Compound & Space group & System & Functional & Remark & Result \\
\hline
cubic Ir & No. 225 & freestanding (110) thin film (t = 0.68 nm), 5 atomic layers thick, top surface covered by an ordered chlorine overlayer at 9.5 atoms nm⁻², T = 300 K, current ∥ [1-10], from atomic-sphere projections & r2SCAN meta-GGA & magnetic here, unlike the bulk, perhaps spuriously; functionals differ widely on its moments; the adsorbed atoms are so close that they probably repel and overlap & fraction of the ballistic conductance carried by the adsorbed Cl atoms 4.5 %; G_layer/G_total (ballistic, layer 1 from the top) 21.1 %; G_layer/G_total (ballistic, layer 2 from the top) 20.8 %; G_layer/G_total (ballistic, layer 3 from the top) 13.9 %; G_layer/G_total (ballistic, layer 4 from the top) 17.6 %; G_layer/G_total (ballistic, layer 5 from the top) 22.1 % \\
tetragonal NbAs & No. 109 & freestanding (001) thin film (t = 1.77 nm), asymmetric slab of 12 atomic layers, Nb-terminated top surface with an ordered H adlayer at 8.3 atoms/nm², T = 300 K, transport along the lower-conductance in-plane <100> direction, projected onto atomic spheres & r2SCAN meta-GGA & magnetic here, unlike the bulk, perhaps spuriously; functionals differ widely on its moments & G_layer/G_total (ballistic, layer 12 from the top, As) 12.2 % \\
cubic W & No. 229 & freestanding (100) thin film (t = 1.75 nm), 11 ML, T = 300 K, I ∥ [001], atomic-sphere projection & r2SCAN meta-GGA & - & G_layer/G_total (ballistic, layer 1 from the top) 24.9 %; G_layer/G_total (ballistic, layer 2 from the top) 4.6 %; G_layer/G_total (ballistic, layer 3 from the top) 8.7 %; G_layer/G_total (ballistic, layer 4 from the top) 4.2 %; G_layer/G_total (ballistic, layer 5 from the top) 5.4 %; G_layer/G_total (ballistic, layer 6 from the top) 4.5 % \\
cubic TiN & No. 225 & freestanding (110) thin film (t = 0.75 nm), 5 ML, T = 300 K, I ∥ [1-10], atomic-sphere projection & r2SCAN meta-GGA & - & layer-resolved ballistic conductance fraction (layer 1 from the top, mixed Ti–N plane) 27.7 %; layer-resolved ballistic conductance fraction (layer 2 from the top, mixed Ti–N plane) 15.1 %; layer-resolved ballistic conductance fraction (layer 3 from the top, mixed Ti–N plane) 14.4 % \\
cubic CoAl & No. 221 & freestanding (111) thin film (t = 3.02 nm), conduction along [10-1] at 300 K, decomposed by atomic-sphere projection, 37 layers of atoms, each face ending in aluminum & GGA-PBEsol & - & G_layer/G_total (ballistic, layer 13 from the top, Al) 0.2 %; G_layer/G_total (ballistic, layer 14 from the top, Co) 5.0 %; G_layer/G_total (ballistic, layer 15 from the top, Al) 0.2 %; G_layer/G_total (ballistic, layer 16 from the top, Co) 5.0 %; G_layer/G_total (ballistic, layer 17 from the top, Al) 0.2 %; G_layer/G_total (ballistic, layer 18 from the top, Co) 4.7 % \\
IrAl & Pm-3m & free-standing 1.47 nm diameter [100] nanowire, 38 atoms per repeat, as Al19Ir19, 300 K, current along the wire, by projection on atomic spheres & r2SCAN meta-GGA & - & ballistic conductance fraction at undercoordinated sites 68.0 % \\
Os & P63/mmc & free-standing 0.41 nm thick (11-20) film, 3 atomic layers, 300 K, current along [0001], by projection on atomic spheres & r2SCAN meta-GGA & magnetic here, unlike the bulk, perhaps spuriously; functionals differ widely on its moments; another spin state competes & G_layer/G_total (ballistic, layer 1 from the top) 28.0 %; G_layer/G_total (ballistic, layer 2 from the top) 44.0 % \\
cubic Nb & No. 229 & freestanding (110) thin film (t = 3.05 nm), 13 ML, T = 300 K, I ∥ [1-1-1], atomic-sphere projection & r2SCAN meta-GGA & - & G_layer/G_total (ballistic, layer 7 from the top) 8.1 % \\
orthorhombic NiSi & No. 62 & freestanding (010) thin film (t = 0.67 nm), 4 atomic layers thick, top surface covered by an ordered hydrogen overlayer at 3.5 atoms nm⁻², T = 300 K, current ∥ [100], from atomic-sphere projections & r2SCAN meta-GGA & - & fraction of the ballistic conductance carried by the adsorbed H atoms 0.2 %; layer-resolved ballistic conductance fraction (layer 1 from the top, mixed Ni–Si plane) 24.1 %; layer-resolved ballistic conductance fraction (layer 2 from the top, mixed Ni–Si plane) 21.9 %; layer-resolved ballistic conductance fraction (layer 3 from the top, mixed Ni–Si plane) 23.4 %; layer-resolved ballistic conductance fraction (layer 4 from the top, mixed Ni–Si plane) 30.3 % \\
cubic CoSi2 & No. 225 & freestanding (111) thin film (t = 1.84 nm), atomic layers: 18, termination: Si on Co (both surfaces), as-cut outer layer spacing: 0.77 Å, adsorbate: N (ordered, top surface, 8.2 atoms/nm²), temperature: 300 K, current direction: [10-1], projection: atomic spheres & r2SCAN meta-GGA & the adsorbed layer is unstable against desorbing as molecules & G_layer/G_total (ballistic, layer 18 from the top, Si) 3.4 % \\
orthorhombic TiSi2 & No. 70 & freestanding (001) thin film (t = 1.07 nm), slab of 5 atomic planes at 300 K, current flow parallel to [1-10], indexed with a shortest and c longest, site-projected within atomic spheres & r2SCAN meta-GGA & magnetic here, unlike the bulk, perhaps spuriously; functionals differ widely on its moments & layer-resolved ballistic conductance fraction (layer 1 from the top, mixed Ti–Si plane) 30.8 %; layer-resolved ballistic conductance fraction (layer 2 from the top, mixed Ti–Si plane) 13.7 %; layer-resolved ballistic conductance fraction (layer 3 from the top, mixed Ti–Si plane) 16.0 %; layer-resolved ballistic conductance fraction (layer 4 from the top, mixed Ti–Si plane) 15.6 %; layer-resolved ballistic conductance fraction (layer 5 from the top, mixed Ti–Si plane) 23.9 % \\
NiSi2 & Fm-3m & free-standing 4.97 nm thick (111) film, 48 atomic layers, both faces Si-terminated and cut 0.78 Å above the next Ni layer, 300 K, current along [10-1], by projection on atomic spheres & r2SCAN meta-GGA & - & G_layer/G_total (ballistic, layer 13 from the top, Si) 1.1 %; G_layer/G_total (ballistic, layer 14 from the top, Ni) 3.9 %; G_layer/G_total (ballistic, layer 15 from the top, Si) 1.1 %; G_layer/G_total (ballistic, layer 16 from the top, Si) 1.1 %; G_layer/G_total (ballistic, layer 17 from the top, Ni) 4.0 %; G_layer/G_total (ballistic, layer 18 from the top, Si) 1.1 % \\